1. InGaZnO₄ (amorphous, 6.9 surface OH per nm²), surface Ga atom (bonded to 3 O, and to F of the adsorbate; 1.2 Å below the adsorbate-free surface's top heavy atom) beside reacted HF (split into F (on Ga) and H (on O)), adsorbate coverage of 0.86 per nm²: HSE06 ΔSCF on r²SCAN+rVV10 geometries (remark: its lab check passed, but had no case like this; one small patch, and a learned potential made the glass; the surface is metastable, as it has a lower form; its calibration, in a metal, may not carry over; other products may be lower) Ga 2p3/2 core-level binding energy (CLBE, from the surface's pre-adsorption vacuum level, aligned to one measured peak) 1122.51 eV
2. clean GaN(10-10) surface, surface Ga atom (bonded to 3 N, and to O of the adsorbate; level with the adsorbate-free surface's top heavy atom) beside the adsorbed product of the step MoO2Cl2 → MoO2Cl* + Cl*, adsorbate coverage of 1.01 per nm²: HSE06 ΔSCF on r²SCAN+rVV10 geometries (remark: its lab check passed, but had no case like this; its calibration, in a metal, may not carry over; the product may have lower forms) Ga 2p3/2 core-level binding energy (CLBE, from the surface's pre-adsorption vacuum level, aligned to one measured peak) 1121.71 eV
3. bare Mo(110) surface, Ga atom (bonded to 3 C, and to 3 Mo of the surface) of intact adsorbed GaMe3, adsorbate coverage of 0.89 per nm²: PBEsol ΔSCF on r²SCAN+rVV10 geometries (remark: its lab check passed, but had no case like this; its calibration, in a metal, may not carry over; at best metastable, as a reacted form is lower) binding energy of the Ga 2p3/2 photoemission line (zero at the Fermi level, calibrated using one measured line) 1116.10 eV
4. bare β-Ga₂O₃ (010) surface, surface Ga atom (bonded to 3 O, and to O of the adsorbate; 0.1 Å above the adsorbate-free surface's top heavy atom) beside reacted acetylacetone (enol) (split into C5H7O2 (on Ga) and H (on O)), adsorbate coverage of 0.73 per nm²: PBEsol ΔSCF on r²SCAN+rVV10 geometries (remark: its lab check passed, but had no case like this; the surface is metastable, as it has a lower form; its calibration, in a metal, may not carry over; other products may be lower) Ga 2p3/2 core-level binding energy (CLBE, from the surface's pre-adsorption vacuum level, aligned to one measured peak) 1123.59 eV
5. clean GaAs(110) surface, surface Ga atom (bonded to 3 As; 0.7 Å below the surface's top heavy atom; one of 6 alike): PBEsol ΔSCF on r²SCAN+rVV10 geometries (remark: its calibration, in a metal, may not carry over) vacuum-referenced Ga 2p3/2 core-level binding energy calibrated against one experimental peak 1121.93 eV
6. α-cristobalite SiO₂(101) with 4.9 Q³ silanols/nm², Ga atom (bonded to 3 F, and to O of the surface) of intact adsorbed GaF3, adsorbate coverage of 0.61 per nm²: r²SCAN ΔSCF on r²SCAN+rVV10 geometries (remark: its lab check passed, but had no case like this; its calibration, in a metal, may not carry over) Ga 2p3/2 core-level binding energy (CLBE, from the surface's pre-adsorption vacuum level, aligned to one measured peak) 1124.87 eV